* glassy 59.2SnO2·21.8In2O3·19Ga2O3: r²SCAN (remark: a learned potential made the glass) static dielectric constant 14.1
* amorphous Al69Si23Ca8 oxide: r²SCAN (remark: a learned potential made the glass) static dielectric constant 7.30